Simulation summary

r2SCAN+rVV10 predicts that a polar o-phase (Pca21) Hf0.5Zr0.5O2 (001) film with 6 layers of metal ions and vacuum on both sides (P ∥ c, Hf/Zr layer-ordered, 1×2 supercell, passivated by 2 OH⁻ on the +P face and 2 H⁺ on the −P face, 2 Sm_Hf + 1 V_O per 53 Å², dopants in the top cation layer of the +P face) (remark: not checked against measurements; includes a lasting rearrangement of the host) has a mean effective coordination number of Sm of 6.15, a mean bond length of Sm of 2.374 Å, a mean Bader charge of Sm of 2.16 e, a shortest distance from Sm to Sm of 3.59 Å, a shortest distance from Sm to O vacancy of 1.81 Å and a mean change in the bond vectors far from the dopants of 0.01 Å.